B1 Ga1 In1 P3 in Cm was studied in DFT-PBEsol, where its longitudinal acoustic velocity (polycrystalline average) equals 6.256 km s⁻¹, its transverse sound velocity vt of the polycrystalline aggregate equals 3.629 km s⁻¹ and its Debye temperature (elastic) equals 455.2 K.